DFT results

PBEsol on HSE06 geometries run on diamond (C), Li substitutional, charge +1, spin 1, about C3v symmetry, nucleus: C with 4 C at 1.53 to 1.55 Å, 2.33 Å from the atom with the most spin, mean of 6 alike (remark: may be spin-contaminated) finished: isotropic HFCC for ¹³C = 10.9 MHz, ¹³C anisotropic hyperfine parameter b (A∥ = a + 2b) = 2.65 MHz, atomic spin population (Voronoi partitioning) = 0.039 electrons
HSE06 run on 4H-SiC in P63mc, no. 186, Hg incorporated on the Si sublattice, 4H polytype, charge -1, spin 1/2, on the hexagonal site of Si, about C1 symmetry, nucleus: C with 4 Si at 1.88 to 1.89 Å, 2.87 Å from the atom with the most spin finished: isotropic HFCC for ¹³C = 13.3 MHz, ¹³C anisotropic hyperfine parameter b (A∥ = a + 2b) = 7.97 MHz, atomic spin population (Voronoi partitioning) = 0.068 electrons, PAW-sphere s spin population of the atom = 0.003 electrons, p-orbital spin population in the atom's PAW sphere = 0.043 electrons
r2SCAN on HSE06 geometries run on monoclinic HfO2 in P21/c, no. 14, C incorporated on the O sublattice adjacent to Nb incorporated on the Hf sublattice, charge 0, spin 1/2, on the O site with 4 Hf at a mean 2.20 Å, about C1 symmetry, nucleus: C with 1 Nb at 2.00 Å and 3 Hf at 2.26 to 2.37 Å, part of the defect and with the most spin (remark: this charge is never the stable one; in a test radical the isotropic part was over 25% off the all-electron value) finished: isotropic HFCC for ¹³C = 81.2 MHz, ¹³C anisotropic hyperfine parameter b (A∥ = a + 2b) = 58.3 MHz